Computed values

Crystal & Space group & Case & Method & Remark & Result \\
\hline
TiVCN & #160 & - & PBE & - & density of states within about 0.2 eV of the Fermi energy 0.415 states/eV per atom; average band velocity magnitude at E$_{F}$ 4.317 10⁵ m/s \\
NaH$_{4}$N$_{3}$C$_{3}$O$_{4}$ & #2 & - & PBE+D3(BJ) & doubtful & m$_{h}$* (harmonic average over directions) 6.673 m0 \\
Al4PAs3 & Cm & Cm order with 46% unlike pairs & LDA & - & energy relative to the Cm ordering with 42% unlike pairs -0.508 meV/atom \\
MoSe$_{2}$ (molybdenum diselenide) & - & nanosheet, +1.5% in-plane biaxial strain & MS2 & - & conduction band minimum below the vacuum level 4.2 eV \\